First-principles data

Formula; Symmetry; Case; Theory; Remark; Energy of substitution [eV]
B20 PtAl; P213; Sn substituting for Al, 1 in 16; PET-OMat-S (machine-learned potential); -; 1.80
ScIn2AlO6; R3; Ti substituting for Sc, 1 in 4; SevenNet-l3i5 (machine-learned potential); -; 1.34
zinc blende CdTe; -; point defect Zn_Cd, 1 in 16; PET-MAD-S 1.6 (machine-learned potential); -; 0.02
Al2NP; R3m; Si substituting for P, 1 in 7; PBEsol; doubtful; 2.18
trigonal Se; P3_121; point defect Br_Se, 1 in 27; MACE-MPA-0+D3(BJ) (machine-learned potential); -; -0.20
orthorhombic ordered Ge0.5Si0.5O2; C222_1; point defect N_O (site 1 of 2), 1 in 16; PBEsol; -; 5.01
Ge2Si5C; I-4; As substituting for Si (next to 4 Si), 1 in 20; vdW-DF-cx; doubtful: it includes the strain energy of another functional's geometry; 0.23
InBr; Cmcm; Hg substituting for In, 1 in 12; PBE; doubtful; 0.94
AuBe5-type Cu5Lu; -; point defect Pt_Cu (6-fold site), 1 in 20; rev-vdW-DF2; doubtful: it includes the strain energy of another functional's geometry; -1.15
trigonal In3AsSb2; P3m1; point defect Mg_In (next to 1 As and 3 Sb), 1 in 12; PBEsol; -; 0.02
orthorhombic Cu6Ca2P5; Fmmm; point defect Hf_Ca, 1 in 4; r2SCAN; -; 2.30
MoSiC2; P3m1; Al substituting for Si (site 2 of 2), 1 in 8; r2SCAN; -; 0.47
CrB-type NbB; -; point defect N_B, 1 in 14; PET-MAD-S 1.6 (machine-learned potential); -; 1.45
vacancy-ordered double perovskite PtCs2Br6; Fm-3m; vanadium-on-Pt substitution, 1 in 4; PBEsol; -; -1.98
trigonal SnP; P-3m1; point defect Bi_Sn, 1 in 18; MACE-MPA-0 (machine-learned potential); -; 0.49
6H-SiC; -; point defect In_Si (site 1 of 3), 1 in 24; PET-MAD-S 1.6 (machine-learned potential); -; 4.22